Formula & Symmetry & Case & Functional & Remark & Result \\
\hline
rhombohedral Ni3C & - & +2.4% biaxial strain parallel to (0001), zero out-of-plane strain & DFT-PBEsol & - & N(E) within ~0.2 eV of EF 0.667 states/eV per atom; total energy per atom referenced to zero strain 15.64 meV per atom; average in-plane normal stress (+ tensile, − compressive) 10.22 GPa \\
TiVI6 & P-31m & - & rVV10 & not the ground state & N(E) within ~0.2 eV of EF 0.531 states/eV per atom; near-EF spin polarization 57.74 %; Hill shear modulus 8.26 GPa; polycrystalline Young's modulus (Hill) 21.05 GPa; C11 29.07 GPa; C12 8.59 GPa \\
TiRhGe & P63/mmc & - & DFT-PBEsol & - & N(E) within ~0.2 eV of EF 0.627 states/eV per atom; Hill shear modulus 62.51 GPa; polycrystalline Young's modulus (Hill) 169.1 GPa; C11 338.8 GPa; C12 180.0 GPa; C13 109.4 GPa \\
Pd3In & Pm-3m & - & mBEEF & - & N(E) within ~0.2 eV of EF 0.782 states/eV per atom; average electron speed at the Fermi level 3.724 10⁵ m/s \\
LaPdZn2Si & I4mm & - & DFT-r2SCAN & - & N(E) within ~0.2 eV of EF 0.373 states/eV per atom; Drude ħω_p (rms average over x, y and z) 5.206 eV; intraband plasma energy for polarisation parallel to the basal plane 5.163 eV; Drude plasma energy ħω_p along the c axis 5.292 eV; orientationally averaged ρλ figure of merit 13.37 10⁻¹⁶ Ω m²; resistivity–mean free path product in the basal plane 12.89 10⁻¹⁶ Ω m² \\
Hf4GaPb & I422 & - & DFT-r2SCAN & - & N(E) within ~0.2 eV of EF 0.552 states/eV per atom \\
NbSnS2Se2 & P-6m2 & under 2 GPa pressure & r²SCAN+D3(BJ) & - & N(E) within ~0.2 eV of EF 0.574 states/eV per atom \\
YCo3B2 & P6/mmm & lattice parameters set to ScCo3B2 values & DFT-r2SCAN & - & N(E) within ~0.2 eV of EF 0.362 states/eV per atom; near-EF spin polarization -14.89 %; maximum site-projected spin moment 0.360 Bohr magnetons; intraband plasma energy for polarisation parallel to the basal plane 2.397 eV; resistivity–mean free path product in the basal plane 33.10 10⁻¹⁶ Ω m² \\
LaNiSb & P63/mmc & - & optB88-vdW & - & N(E) within ~0.2 eV of EF 0.491 states/eV per atom \\
La7In & Fm-3m & +1.5% uniaxial strain parallel to [110] & DFT-HSE06 & - & N(E) within ~0.2 eV of EF 1.129 states/eV per atom; total energy per atom referenced to zero strain 0.366 meV per atom; stress along the uniaxial loading direction (positive for tension) 0.362 GPa \\
C5Si3 & Amm2 & - & TASK & - & N(E) within ~0.2 eV of EF 0.031 states/eV per atom \\
Ta2Hf3VC3 & P3m1 & - & r²SCAN+D3(BJ) & - & N(E) within ~0.2 eV of EF 0.679 states/eV per atom \\